Calculated properties

With MACE-MPA-0 (machine-learned potential), we obtain for ZrSiGe₂O₈ (space group P1̄) a volume of 10.1 Å³/atom.

With LDA, we obtain for In₄SSeTe₄ (space group C2/m) a density of states within about 0.2 eV of the Fermi level of 0.361 states/eV per atom.